DFT results

cubic InLaLi2 (space group Fm-3m, cubic)
functional: r²SCAN
phonon-limited resistivity at 300 K along the best direction in r2SCAN: 80.14 μΩ cm
ratio of the highest to the lowest resistivity by direction in r2SCAN: 1
phonon-limited resistivity at 77 K by Ziman's formula in r2SCAN: 16.34 μΩ cm
rise of the phonon-limited resistivity with temperature at 300 K in r2SCAN: 0.35 % per K
Drude lifetime of the electrons at 300 K in r2SCAN: 15.2 fs
plasma energy in r2SCAN: 2.01 eV

hexagonal GaPtTh (space group P-62m, hexagonal)
functional: r²SCAN
phonon-limited resistivity at 300 K along the best direction in r2SCAN: 31.90 μΩ cm

tetragonal BaSi2Zn2 (space group I4/mmm, tetragonal)
functional: r²SCAN
phonon-limited resistivity at 300 K along the best direction in r2SCAN: 20.47 μΩ cm

hexagonal CSc2Tl (space group P63/mmc, hexagonal)
functional: r²SCAN
phonon-limited resistivity at 300 K along the best direction in r2SCAN: 9.34 μΩ cm
ratio of the highest to the lowest resistivity by direction in r2SCAN: 84.49
phonon-limited resistivity at 77 K by Ziman's formula in r2SCAN: 2.97 μΩ cm
rise of the phonon-limited resistivity with temperature at 300 K in r2SCAN: 0.35 % per K
Drude lifetime of the electrons at 300 K: 24.7 fs
plasma energy in r2SCAN: 3.77 eV

cubic AlCu2Li (space group Fm-3m, cubic)
functional: r²SCAN
phonon-limited resistivity at 300 K along the best direction in r2SCAN: 4.27 μΩ cm
ratio of the highest to the lowest resistivity by direction in r2SCAN: 1
phonon-limited resistivity at 77 K by Ziman's formula in r2SCAN: 0.64 μΩ cm
rise of the phonon-limited resistivity with temperature at 300 K in r2SCAN: 0.378 % per K
Drude lifetime of the electrons at 300 K in r2SCAN: 15.0 fs
plasma energy in r2SCAN: 8.74 eV

MgCd (space group Pmma)
functional: r²SCAN
phonon-limited resistivity at 300 K along the best direction in r2SCAN: 5.37 μΩ cm
ratio of the highest to the lowest resistivity by direction in r2SCAN: 1.46
phonon-limited resistivity at 77 K by Ziman's formula: 1.20 μΩ cm
rise of the phonon-limited resistivity with temperature at 300 K in r2SCAN: 0.35 % per K
Drude lifetime of the electrons at 300 K in r2SCAN: 16.3 fs
plasma energy in r2SCAN: 6.84 eV

tetragonal P2PtRh3 (space group P-4m2, tetragonal)
functional: r²SCAN
phonon-limited resistivity at 300 K along the best direction in r2SCAN: 4.83 μΩ cm
ratio of the highest to the lowest resistivity by direction in r2SCAN: 1.04
phonon-limited resistivity at 77 K by Ziman's formula in r2SCAN: 0.68 μΩ cm
rise of the phonon-limited resistivity with temperature at 300 K in r2SCAN: 0.38 % per K
Drude lifetime of the electrons at 300 K in r2SCAN: 36.7 fs
plasma energy in r2SCAN: 5.22 eV

cubic H3LiPt (space group Pm-3m, cubic)
functional: r²SCAN
phonon-limited resistivity at 300 K along the best direction in r2SCAN: 3.67 μΩ cm
ratio of the highest to the lowest resistivity by direction in r2SCAN: 1
phonon-limited resistivity at 77 K by Ziman's formula: 0.22 μΩ cm
rise of the phonon-limited resistivity with temperature at 300 K in r2SCAN: 0.61 % per K
Drude lifetime of the electrons at 300 K in r2SCAN: 21.7 fs
plasma energy in r2SCAN: 7.84 eV

cubic H3RhSr (space group Pm-3m, cubic)
functional: r²SCAN
phonon-limited resistivity at 300 K along the best direction in r2SCAN: 2.67 μΩ cm
ratio of the highest to the lowest resistivity by direction in r2SCAN: 1
phonon-limited resistivity at 77 K by Ziman's formula in r2SCAN: 0.14 μΩ cm
rise of the phonon-limited resistivity with temperature at 300 K in r2SCAN: 0.852 % per K
Drude lifetime of the electrons at 300 K in r2SCAN: 49.7 fs
plasma energy in r2SCAN: 6.07 eV

hexagonal AuNa (space group P63/mmc, hexagonal)
functional: r²SCAN
phonon-limited resistivity at 300 K along the best direction in r2SCAN: 8.28 μΩ cm
ratio of the highest to the lowest resistivity by direction in r2SCAN: 2.27
phonon-limited resistivity at 77 K by Ziman's formula in r2SCAN: 2.29 μΩ cm
rise of the phonon-limited resistivity with temperature at 300 K in r2SCAN: 0.341 % per K
Drude lifetime of the electrons at 300 K in r2SCAN: 14.2 fs
plasma energy in r2SCAN: 5.82 eV

rhombohedral PSeY2 (space group R-3m, rhombohedral)
functional: r²SCAN
phonon-limited resistivity at 300 K along the best direction in r2SCAN: 16.24 μΩ cm
ratio of the highest to the lowest resistivity by direction in r2SCAN: 1.5
phonon-limited resistivity at 77 K by Ziman's formula in r2SCAN: 2.58 μΩ cm
rise of the phonon-limited resistivity with temperature at 300 K in r2SCAN: 0.37 % per K
Drude lifetime of the electrons at 300 K in r2SCAN: 12.8 fs
plasma energy in r2SCAN: 4.58 eV

rocksalt PY (space group Fm-3m, cubic)
functional: r²SCAN
phonon-limited resistivity at 300 K along the best direction in r2SCAN: 34.57 μΩ cm
ratio of the highest to the lowest resistivity by direction in r2SCAN: 1
phonon-limited resistivity at 77 K by Ziman's formula: 2.63 μΩ cm
rise of the phonon-limited resistivity with temperature at 300 K in r2SCAN: 0.41 % per K
Drude lifetime of the electrons at 300 K in r2SCAN: 49.6 fs
plasma energy in r2SCAN: 1.69 eV

LiCu2P2 (space group I4/mmm)
functional: r²SCAN
phonon-limited resistivity at 300 K along the best direction in r2SCAN: 8.52 μΩ cm
ratio of the highest to the lowest resistivity by direction in r2SCAN: 1.3
phonon-limited resistivity at 77 K by Ziman's formula in r2SCAN: 1.37 μΩ cm
rise of the phonon-limited resistivity with temperature at 300 K: 0.38 % per K
Drude lifetime of the electrons at 300 K in r2SCAN: 20.3 fs
plasma energy in r2SCAN: 4.90 eV

delafossite CoO2Pt
functional: r²SCAN
phonon-limited resistivity at 300 K along the best direction in r2SCAN: 2.53 μΩ cm
ratio of the highest to the lowest resistivity by direction in r2SCAN: 1427.48
phonon-limited resistivity at 77 K by Ziman's formula in r2SCAN: 0.65 μΩ cm
rise of the phonon-limited resistivity with temperature at 300 K in r2SCAN: 0.36 % per K
Drude lifetime of the electrons at 300 K: 55.8 fs
plasma energy in r2SCAN: 4.81 eV

L12 Rh3Sc
functional: r²SCAN
phonon-limited resistivity at 300 K along the best direction in r2SCAN: 14.18 μΩ cm
ratio of the highest to the lowest resistivity by direction in r2SCAN: 1
phonon-limited resistivity at 77 K by Ziman's formula in r2SCAN: 2.14 μΩ cm
rise of the phonon-limited resistivity with temperature at 300 K in r2SCAN: 0.36 % per K
Drude lifetime of the electrons at 300 K: 9.6 fs
plasma energy in r2SCAN: 5.99 eV

InTe (space group Fm-3m)
functional: r²SCAN
phonon-limited resistivity at 300 K along the best direction in r2SCAN: 24.70 μΩ cm

tetragonal Al2Mg2Rh3 (space group I4/mmm, tetragonal)
functional: r²SCAN
phonon-limited resistivity at 300 K along the best direction in r2SCAN: 2.97 μΩ cm
ratio of the highest to the lowest resistivity by direction in r2SCAN: 1.21
phonon-limited resistivity at 77 K by Ziman's formula in r2SCAN: 0.33 μΩ cm
rise of the phonon-limited resistivity with temperature at 300 K in r2SCAN: 0.40 % per K
Drude lifetime of the electrons at 300 K: 70.0 fs
plasma energy in r2SCAN: 4.71 eV

cubic TeTh (space group Pm-3m, cubic)
functional: r²SCAN
phonon-limited resistivity at 300 K along the best direction in r2SCAN: 8.54 μΩ cm
ratio of the highest to the lowest resistivity by direction in r2SCAN: 1
phonon-limited resistivity at 77 K by Ziman's formula in r2SCAN: 1.68 μΩ cm
rise of the phonon-limited resistivity with temperature at 300 K in r2SCAN: 0.346 % per K
Drude lifetime of the electrons at 300 K in r2SCAN: 30.9 fs
plasma energy in r2SCAN: 4.31 eV

hexagonal BBeNb2P (space group P-6m2, hexagonal)
functional: r²SCAN
phonon-limited resistivity at 300 K along the best direction in r2SCAN: 22.65 μΩ cm
ratio of the highest to the lowest resistivity by direction in r2SCAN: 1.63
phonon-limited resistivity at 77 K by Ziman's formula in r2SCAN: 2.17 μΩ cm
rise of the phonon-limited resistivity with temperature at 300 K: 0.45 % per K
Drude lifetime of the electrons at 300 K in r2SCAN: 29.2 fs
plasma energy in r2SCAN: 2.34 eV

trigonal Al2Ge2Y (space group P-3m1, trigonal)
functional: r²SCAN
phonon-limited resistivity at 300 K along the best direction in r2SCAN: 12.92 μΩ cm

cubic Nb2ReTc (space group Fm-3m, cubic)
functional: r²SCAN
phonon-limited resistivity at 300 K along the best direction in r2SCAN: 4.52 μΩ cm
ratio of the highest to the lowest resistivity by direction in r2SCAN: 1
phonon-limited resistivity at 77 K by Ziman's formula in r2SCAN: 0.50 μΩ cm
rise of the phonon-limited resistivity with temperature at 300 K in r2SCAN: 0.381 % per K
Drude lifetime of the electrons at 300 K in r2SCAN: 34.6 fs
plasma energy in r2SCAN: 5.59 eV

cubic Ga3Zr (space group Pm-3m, cubic)
functional: r²SCAN
phonon-limited resistivity at 300 K along the best direction in r2SCAN: 13.85 μΩ cm
ratio of the highest to the lowest resistivity by direction in r2SCAN: 1
phonon-limited resistivity at 77 K by Ziman's formula in r2SCAN: 2.47 μΩ cm
rise of the phonon-limited resistivity with temperature at 300 K in r2SCAN: 0.35 % per K
Drude lifetime of the electrons at 300 K in r2SCAN: 6.0 fs
plasma energy in r2SCAN: 7.70 eV

Nb3Re (space group P4/mmm)
functional: r²SCAN
phonon-limited resistivity at 300 K along the best direction in r2SCAN: 5.79 μΩ cm
ratio of the highest to the lowest resistivity by direction in r2SCAN: 1.21
phonon-limited resistivity at 77 K by Ziman's formula: 0.76 μΩ cm
rise of the phonon-limited resistivity with temperature at 300 K in r2SCAN: 0.37 % per K
Drude lifetime of the electrons at 300 K in r2SCAN: 14.5 fs
plasma energy in r2SCAN: 7.40 eV

tetragonal Cd2InY (space group P4/mmm, tetragonal)
functional: r²SCAN
phonon-limited resistivity at 300 K along the best direction in r2SCAN: 19.07 μΩ cm
ratio of the highest to the lowest resistivity by direction in r2SCAN: 1.08
phonon-limited resistivity at 77 K by Ziman's formula in r2SCAN: 4.21 μΩ cm
rise of the phonon-limited resistivity with temperature at 300 K in r2SCAN: 0.34 % per K
Drude lifetime of the electrons at 300 K in r2SCAN: 7.7 fs
plasma energy in r2SCAN: 5.66 eV

ThZrBi (space group I4/mmm)
functional: r²SCAN
phonon-limited resistivity at 300 K along the best direction in r2SCAN: 32.27 μΩ cm

tetragonal HRhSc (space group P4/mmm, tetragonal)
functional: r²SCAN
phonon-limited resistivity at 300 K along the best direction in r2SCAN: 3.21 μΩ cm
ratio of the highest to the lowest resistivity by direction in r2SCAN: 5.08
phonon-limited resistivity at 77 K by Ziman's formula in r2SCAN: 1.03 μΩ cm
rise of the phonon-limited resistivity with temperature at 300 K in r2SCAN: 0.409 % per K
Drude lifetime of the electrons at 300 K in r2SCAN: 25.0 fs
plasma energy in r2SCAN: 5.32 eV

cubic Laves phase CaRh2
functional: r²SCAN
phonon-limited resistivity at 300 K along the best direction in r2SCAN: 74.87 μΩ cm
ratio of the highest to the lowest resistivity by direction in r2SCAN: 1
phonon-limited resistivity at 77 K by Ziman's formula in r2SCAN: 14.96 μΩ cm
rise of the phonon-limited resistivity with temperature at 300 K in r2SCAN: 0.346 % per K
Drude lifetime of the electrons at 300 K in r2SCAN: 2.8 fs
plasma energy in r2SCAN: 4.79 eV

cubic InLuRh2 (space group Fm-3m, cubic)
functional: r²SCAN
phonon-limited resistivity at 300 K along the best direction in r2SCAN: 10.66 μΩ cm
ratio of the highest to the lowest resistivity by direction in r2SCAN: 1
phonon-limited resistivity at 77 K by Ziman's formula in r2SCAN: 1.84 μΩ cm
rise of the phonon-limited resistivity with temperature at 300 K in r2SCAN: 0.354 % per K
Drude lifetime of the electrons at 300 K in r2SCAN: 44.0 fs
plasma energy in r2SCAN: 3.23 eV

cubic PtRuSc2 (space group Fm-3m, cubic)
functional: r²SCAN
phonon-limited resistivity at 300 K along the best direction in r2SCAN: 3.76 μΩ cm
ratio of the highest to the lowest resistivity by direction in r2SCAN: 1
phonon-limited resistivity at 77 K by Ziman's formula in r2SCAN: 0.54 μΩ cm
rise of the phonon-limited resistivity with temperature at 300 K in r2SCAN: 0.37 % per K
Drude lifetime of the electrons at 300 K in r2SCAN: 81.3 fs
plasma energy in r2SCAN: 4.00 eV

Th2GeAs (space group P4/mmm)
functional: r²SCAN
phonon-limited resistivity at 300 K along the best direction in r2SCAN: 20.25 μΩ cm
ratio of the highest to the lowest resistivity by direction in r2SCAN: 1.1
phonon-limited resistivity at 77 K by Ziman's formula in r2SCAN: 3.74 μΩ cm
rise of the phonon-limited resistivity with temperature at 300 K in r2SCAN: 0.354 % per K
Drude lifetime of the electrons at 300 K in r2SCAN: 15.1 fs
plasma energy in r2SCAN: 3.87 eV

cubic I3InLa3 (space group Pm-3m, cubic)
functional: r²SCAN
phonon-limited resistivity at 300 K along the best direction in r2SCAN: 38.47 μΩ cm
ratio of the highest to the lowest resistivity by direction in r2SCAN: 1
phonon-limited resistivity at 77 K by Ziman's formula in r2SCAN: 7.87 μΩ cm
rise of the phonon-limited resistivity with temperature at 300 K in r2SCAN: 0.345 % per K
Drude lifetime of the electrons at 300 K in r2SCAN: 27.2 fs
plasma energy in r2SCAN: 2.16 eV

hexagonal AsZr (space group P63/mmc, hexagonal)
functional: r²SCAN
phonon-limited resistivity at 300 K along the best direction in r2SCAN: 33.80 μΩ cm
ratio of the highest to the lowest resistivity by direction in r2SCAN: 1.69
phonon-limited resistivity at 77 K by Ziman's formula in r2SCAN: 7.56 μΩ cm
rise of the phonon-limited resistivity with temperature at 300 K in r2SCAN: 0.358 % per K
Drude lifetime of the electrons at 300 K in r2SCAN: 6.8 fs
plasma energy in r2SCAN: 3.93 eV